First-principles data

formula; system; theory; remark; mean cation Bader charge q_Bader in cation plane 7 [e]; mean cation Bader charge q_Bader in cation plane 8 [e]
orthorhombic (Pca2_1) Hf0.5Zr0.5O2(001) ferroelectric capacitor with Mo(110) electrodes at zero bias; 8 cation planes thick, ordered alloy, bcc Mo strained to fit the film, single domain, polarization counted from cubic fluorite, with Si in place of all the outermost cations at its top interface, polarized toward the top interface, planes counted from the interface that the polarization points away from; r2SCAN+rVV10; "not checked against measurements; an interface reacted"; 2.67; 2.07